r2SCAN gives FeCs$_3$S$_3$ in P6$_3$/m, hexagonal a mass density of 3.11 g cm⁻³ and an E$_{coh}$ of 3.31 eV atom⁻¹.
r²SCANh predicts that ordered Cs$_{0.5}$Rb$_{0.5}$PaSe$_3$ in Fm$\bar{3}$m, cubic has a cell volume per atom of 33 Å^3/atom.
r2SCAN predicts that VFe$_2$NiO$_6$ in P2$_1$, monoclinic has a calculated minimum direct band gap of 0.68 eV.
r2SCAN predicts that Y$_3$CaH$_6$ in R$\bar{3}$m, rhombohedral has a mass density of 3.62 g cm⁻³, an energy above the convex hull of competing phases of 54 meV/atom, an E$_{coh}$ of 3.51 eV atom⁻¹ and a density of states at the Fermi level of 0.34 per eV per atom.